## amorphous Al2O3 with 7.2 OH per nm², reaction O-H* + Ru(tmm)(CO)3 → O-Ru(CO)3(tmm·H)* (Ru(tmm)(CO)3 = tricarbonyl(trimethylenemethane)ruthenium) at a full inhibitor layer of butylphosphonic acid (bound by BuPO3H2 + OH* → PC4H10O3* + H2O; 5.4 per nm²), less one molecule per cell,, 1.11 nm² cell, gas at 10 Pa
transition-state theory on ωB97M-V//r²SCAN+rVV10 results
remark: not checked against measurements; from a constrained structure, not a true saddle; one patch of a glass that a learned potential made; the final products' energy is unknown; the reference layer relaxed to a lower form; the slab has a lower form; with estimated vibrations
log10(net TOF / s⁻¹) at 150 °C, without competing reactions: -81.1
log10(net TOF / s⁻¹) at 250 °C, without competing reactions: -66.0
log10(net TOF / s⁻¹) at 350 °C, without competing reactions: -55.6

## Rh–CF3C(O)CC(CF3)O bond cleavage in adsorbed Rh(CF3C(O)CC(CF3)O) on Rh(211), with both fragments staying adsorbed
RPBE//rev-vdW-DF2 results
remark: an earlier saddle may be higher; the top lies below the separated reactants or products
energy barrier for the surface reaction from the adsorbed initial state: 0.73 eV

## gas-phase dissociation RuCp(SiH3)(CO)2 → RuCp(SiH3)(CO) + CO
r²SCAN-D4//ωB97X-D3(BJ) results
remark: not checked against measurements
bond strength (BDE, 0 K): 2.17 eV

## pair of neutral Si and Mo atoms in vacuum, lowest electronic state found, relative to the separate atoms
scalar-relativistic r²SCAN results
remark: not checked against measurements
potential energy of interaction with the atoms 1.8 Å apart: 0.221 eV
potential energy of interaction with the atoms 2 Å apart: -1.625 eV
potential energy of interaction with the atoms 2.2 Å apart: -2.083 eV

## BN adspecies on the Al termination of Al3Ta(110)
rev-vdW-DF2 results
adsorbate net charge from Bader charge analysis: -1.89 e
ΔΦ upon adsorption (1 adsorbate per 1.4 nm²): 0.17 eV
highest harmonic vibrational frequency of the adsorbate: 1355 cm⁻¹

## bixbyite diindium trioxide (space group Ia-3), Mg_{In}, charge +1, spin 1, on the In site with 6 O at a mean 2.19 Å, about C1 symmetry, nucleus: In with 5 O at 2.09 to 2.20 Å, 3.7 Å from the atom with the most spin
HSE06 results
remark: a lower, rearranged state exists; the isotropic part lacks core polarization
isotropic part of the ¹¹⁵In hyperfine interaction: -84.3 MHz
axial hyperfine parameter b for indium-115 (with A∥ = a + 2b): 0.61 MHz

## amorphous HfO2 surface at a coverage of 6.7 OH per nm², C atom (bonded to H and 3 F) of intact adsorbed CHF3, coverage 0.84 per nm²
HSE06 ΔSCF on r²SCAN+rVV10 geometries results
remark: its lab check passed, but had no case like this; one small patch, and a learned potential made the glass
BE(C 1s) relative to E_vac of the surface prior to adsorption (single-line experimental calibration): 297.55 eV

## a-Si3N4 with 4.3 F/nm² and 4.3 NH/nm², full inhibitor layer of aniline (bound by aniline → C6H6N* + H*, opening a bond of the surface), 1.16 nm² cell, 3.4 molecules per nm²
r²SCAN+rVV10 results
remark: one patch of a glass that a learned potential made; some protons have moved; the slab has a lower form; this layer may not form
mean d_N-Si at the adsorbate-surface interface: 1.73 Å
average Bader charge on each molecule's largest adsorbed fragment: -0.99 e
Δμ per cell vs. the uninhibited surface (positive for positive end outward): 0.38 e Å

## aqueous cleavage of the Si-O bond of Si((CH2)3NH2)(OH)2-OSiH3 (a cluster model of a low-k film or a silane's monolayer) by HF, 3 further explicit waters, etchant at 1 mol/L, associative path
ωB97M-V/C-PCM//B3LYP-D4 results
remark: this method missed its lab check; the change with temperature is unreliable
log10 of the Eyring rate constant per bond (s⁻¹) at 80 °C and 1 M etchant: 4.9

## amorphous In-Ga-Zn-O (In:Ga:Zn = 1:1:2), Ga atom (bonded to 4 O; 3.52 Å from the defect) at interstitial H (charge +1; as a hydroxyl; nearest metals Zn at 2.3 Å, In at 2.6 Å, In at 2.8 Å, Ga at 2.8 Å and Zn at 3.3 Å)
LAK on r²SCAN geometries results
remark: such values missed their lab check; a learned potential made the glass
⁷¹Ga quadrupolar coupling constant C_Q: 16.6 MHz

## two H sitting in one O vacancy of amorphous In-Ga-Zn oxide having In:Ga:Zn = 5:1:3, mean over sites
r2SCAN results
remark: a learned potential made the glass; not checked against measurements; the RPA puts such levels lower in energy
(0/2+) CTL below the CBM: -1.10 eV
+2/0 defect level depth below the conduction band edge (positive = below EC), after any hop to a lower-energy site in each charge state: -0.97 eV

## β-ZrF4(100) slab, top Zr atom (originally bonded to 6 F) carrying 4 NMe2 (the surface has 4 F fewer), 1.54 nm² cell
r²SCAN+rVV10 results
remark: a state may be metastable
Bader charge of the Zr atom: 2.48 e
sum of the Bader charges of the ligands: -2.00 e
displacement of the Zr atom away from the surface: 1.79 Å
shortest bond length between the Zr atom and the surface: 2.24 Å
number of unbroken bonds between the Zr atom and the surface: 2

## pair of neutral Na and S atoms in vacuum, lowest electronic state found, relative to the separate atoms
scalar-relativistic PBE0 results
remark: not checked against measurements
potential energy of interaction with the atoms 0.9 Å apart: 62.84 eV
potential energy of interaction with the atoms 1 Å apart: 41.46 eV
potential energy of interaction with the atoms 1.1 Å apart: 28.30 eV
potential energy of interaction with the atoms 1.2 Å apart: 19.74 eV
potential energy of interaction with the atoms 1.3 Å apart: 13.79 eV
potential energy of interaction with the atoms 1.4 Å apart: 9.370 eV

## La4C2Cl5 (space group Immm), r2SCAN structure, axes a < b < c
HSE06 results
remark: without dispersion, so weakly bound layers or chains may lie too far apart
ballistic conductance per unit area across the (001) plane: 0.00997 ×10¹⁵ S/m²
ballistic conductance per unit area across the (100) plane: 0.214 ×10¹⁵ S/m²
ballistic conductance per unit area across the (010) plane: 0.0571 ×10¹⁵ S/m²
ballistic conductance per unit area across the (110) plane: 0.192 ×10¹⁵ S/m²
ballistic conductance per unit area across the (101) plane: 0.209 ×10¹⁵ S/m²
ballistic conductance per unit area across the (011) plane: 0.0521 ×10¹⁵ S/m²

## polar orthorhombic (Pca21) ZrO2 with Al on 6.25% of the cation sites, Si on 3.12% of the cation sites and compensating vacancies on 1.56% of the O sites, stress-free, one quasi-random Zr29Al2SiO63 cell, single domain, axis 1 the long one and 3 along the polarization as counted from fluorite
HSE06 results
remark: not checked against measurements; the polar phase is strongly distorted
C44: 74 GPa
C55: 32 GPa
C66: 67 GPa

## bare molybdenum(110), MoCl5 adsorbed on a full inhibitor layer of HCOOH (bound by HCOOH → CHO2* + ½ H2; 7.2 per nm²), 1.54 nm² cell
rev-vdW-DF2//r²SCAN+rVV10 results
remark: not checked against measurements; the adsorbed precursor is ionized, so this holds only at about one per cell
adsorption energy of the intact molecule, negative when bound: -1.40 eV

## Si-terminated PtSi(011) surface with one Si atom at 5.1 Å depth replaced by F, axes b < a < c
rev-vdW-DF2 results
remark: this method missed its lab check on pure metals
substitution energy of F for Si (F referenced to gas-phase HF minus ½ H2, Si to solid Si): 2.41 eV

## a-SiO2 with a surface OH coverage of 4.1 per nm², reaction [C2H3O2]* + Ru(dmpd)2 → dmpd* + [C2H3O2]Ru(dmpd) (Ru(dmpd)2 = bis(2,4-dimethylpentadienyl)ruthenium) at a full inhibitor layer of acetic acid (bound by AcOH + OH* → C2H3O2* + H2O; 3.4 per nm²), less one molecule per cell,, 1.45 nm² cell
ωB97M-V//r²SCAN+rVV10 results
remark: not checked against measurements; a higher saddle may lie on the way; a lower path may exist; from a constrained structure, not a true saddle; one patch of a glass that a learned potential made; the slab has a lower form
transition-state energy relative to the separated reactants: 3.23 eV
activation energy Ea referenced to the adsorbed state: 4.08 eV

## gas-phase reaction SbH2(nPr) → SbH3 + propene
ωB97M(2)//PBE0-D3(BJ) results
remark: not checked against measurements
ΔH_rxn at 298 K: 93.8 kJ mol⁻¹

## a shorted capacitor of polar (Pca21) Hf0.5Zr0.5O2 (001) between W(110) electrodes, 8 cation planes thick, ordered alloy, bcc W strained to fit the film, abrupt single-domain model, polarization counted from cubic fluorite, with 1/2 O added for each outermost cation at its top interface, at the top electrode
RPBE on r²SCAN+rVV10 geometries results
remark: the same calculation in r2SCAN+rVV10 missed its lab check; includes any change in the interface's bonding
Φn(P away from electrode) − Φn(P toward electrode): 0.25 eV

## Te–Te pair (neutral atoms, isolated), lowest electronic state found, head-on collision, by centre-of-mass energy
scalar-relativistic r²SCAN results
remark: not checked against measurements
turning-point distance for a collision energy of 1 eV: 2.052 Å
turning-point distance for a collision energy of 3 eV: 1.976 Å
turning-point distance for a collision energy of 10 eV: 1.812 Å
turning-point distance for a collision energy of 30 eV: 1.583 Å
turning-point distance for a collision energy of 100 eV: 1.278 Å
turning-point distance for a collision energy of 300 eV: 1.012 Å

## gas-phase reaction MoO2Br2 + Si(NH2)(OSiH3)3 → MoO2(NHSi(OSiH3)3)Br + HBr, second reactant: a molecular model of an amino group on oxide; surface modeled: silicon oxynitride
ωB97X-D3(BJ) results
Mo-N distance (new bond, first product): 1.92 Å
Mayer bond order of the first product's new molybdenum–nitrogen bond: 1.01
Hirshfeld charge of Mo in the first product: 0.88 e
d(H–Br) of the new bond in the second product: 1.42 Å
Mayer bond order of the new H-Br bond in the second product: 0.99

## rutile cell of 8 TiO2 formula units with 2 Ti replaced with Y and 1 O atom removed, lowest arrangement found, (110) film clamped to the lattice of MoO2, space group C2, the ideal rutile cell's axes a ≤ b
LDA results
remark: not checked against measurements; the rutile cell is partly reconstructed; functionals give different space groups; for one orientation of the dopants
lattice parameter along the a axis: 5.103 Å
lattice constant b: 5.103 Å
unit cell parameter c: 2.763 Å
cell volume divided by the number of formula units: 35.26 Å³
greatest deviation of any interaxial angle from 90°: 11.4 degrees

## gas-phase ion-pair formation e⁻ + SbMe → Sb⁺ + CH3⁻ + e⁻
B2GP-PLYP-D3(BJ)//ωB97X-D3(BJ) results
remark: not checked against measurements; an atom's spin-orbit lowering may be too small
thermochemical threshold at 0 K: 10.68 eV

## monoclinic ZrO2 (space group P21/c), Te on O's site, on the O site with 4 Zr neighbours at a mean 2.21 Å, net spin 0 μB at charge +6 and 1 μB at charge +5
HISS results
remark: it has rearranged away from the named sites; one charge is never the lowest (negative U); an unsure charge correction; one vibration describes it poorly; the host also self-traps holes; such barriers missed their lab check, and real ones can be far lower
classical hole capture barrier at charge +5 from the configuration coordinate diagram: 0.03 eV
hole capture barrier from Marcus theory (initial charge state +5): 0.00 eV

## marcasite-type cobalt diarsenide, r2SCAN structure, axes c < a < b
r²SCAN with spin–orbit coupling results
Fermi velocity averaged over the Fermi surface: 4.66 ×10⁵ m/s

## gas-phase dissociative ionization e⁻ + SnMeCl2 → SnMeCl⁺ + Cl + 2 e⁻
PBE0-D3(BJ)//ωB97X-D3(BJ) results
remark: not checked against measurements
thermochemical threshold at 0 K: 11.02 eV

## aqueous-phase Si–O bond scission in the SiO2 cluster model Si(OH)2F-OSiH3 by HO2⁻ without O–O cleavage in the anion, 3 further explicit waters, etchant at 1 mol/L, associative path
ωB97M-V/SMD//B3LYP-D4 results
remark: this method missed its lab check
free energy of the pre-reaction complex with respect to the isolated reactants at 25 °C: -27.0 kJ mol⁻¹
first transition-state free energy referenced to the reactants at infinite separation (silicon–oxygen bond formation, 25 °C): 5.6 kJ mol⁻¹
Gibbs free energy of the intermediate (adduct) relative to the separated reactants at 25 °C: -23.1 kJ mol⁻¹
G(TS2) − G(separated reactants) for the Si–O bond-breaking step at 25 °C: 39.1 kJ mol⁻¹
relative Gibbs energy of the post-reaction complex (25 °C, separated reactants as zero): 1.7 kJ mol⁻¹

## gaseous NiMe2, name: dimethylnickel
r²SCAN-D4//ωB97X-D3(BJ) results
remark: not checked against measurements
vertical detachment energy of the anion: 1.69 eV

## solid Ba(C14H23)2(thf) (C14H23 has SMILES CC(C)c1cc(C(C)C)c(C(C)C)[cH-]1), molecular crystal, space group C2/c, 2 formula units per primitive cell, hypothetical packing copied from the Sr analogue
rev-vdW-DF2 results
ρ_calc: 1.287 g/cm3
lattice parameter (unique axis): 12.389 Å

## 4H-carborundum, Cu_{C}, 4H polytype, quasi-cubic (k) C site, charge +3, Cu relaxed off the site, no free-carrier scattering, 1e20 defects/cm³, 300 K, relaxation-time approximation
r²SCAN + T-matrix and Boltzmann transport results
remark: this method missed its lab check on dopants that give free carriers; the defect's scattering is probably a little low; may not be converged in the phonon mesh
upper cutoff frequency for 50% of the cumulative phonon thermal conductivity: 2.4 THz
MFP below which phonons contribute 50% of the lattice thermal conductivity: 930 nm

## gaseous Sb(SiH3)3, name: tris(silyl)antimony
CCSD(T)//ωB97X-D3(BJ) results
remark: not checked against measurements
ionization energy without geometry relaxation: 8.90 eV
adiabatic ionization energy: 7.85 eV
adiabatic electron affinity: 0.27 eV
vertical detachment energy of the anion: 1.43 eV